{"formula": "am-InGaZnO4", "case": "O atom (bonded to 3 Ga; 3.64 Å from the defect) at interstitial H (charge -1; as a hydroxyl; nearest metals Ga at 2.3 Å, In at 2.8 Å, In at 2.9 Å, In at 3.2 Å and In at 3.3 Å)", "xc": "r²SCAN", "remark": "such values missed their lab check; a learned potential made the glass; it may ionize in a larger cell; metals trap two of the electrons, and in HSE06 such forms are almost never as stable as charge +1", "quadrupole coupling C_Q of ¹⁷O [MHz]": 3.87, "field-gradient asymmetry η": 0.27}